| Formula | Symmetry | Method | Result |
|---|---|---|---|
| Ba2Pt4AuIn3 | P-4m2, tetragonal | DFT (r2SCAN) | permittivity at 633 nm (ε1) -5.0; permittivity at 633 nm (ε2) 12 |
| Ag3BiF8 | P2 | DFT (r2SCAN) | states at the Fermi level per eV per atom of its element (Ag 4d) 0.15; states at the Fermi level per eV per atom of its element (Bi 6s) 0.002; states at the Fermi level per eV per atom of its element (Bi 6p) 0.005; states at the Fermi level per eV per atom of its element (F 2p) 0.024 |